C14 Laves phase ScTc<sub>2</sub> (10-10) surface in P6<sub>3</sub>/mmc, film thickness 4.5 Å by r2SCAN+SOC (remark: doubtful: it includes the strain energy of another functional's geometry) -> surface energy σ 2.40 J/m^2
Ta<sub>2</sub>MoSi<sub>2</sub> (100) surface in P4/mbm, film thickness 13.1 Å by r2SCAN -> surface energy σ 2.53 J/m^2
Pd<sub>4</sub>Ni (101) surface in I4/mmm, film thickness 8.1 Å by MEAM (force field) -> surface energy σ 1.70 J/m^2
RbHS (010) surface in P2<sub>1</sub>/m, film thickness 20.2 Å by HSE06 -> surface energy σ 0.18 J/m^2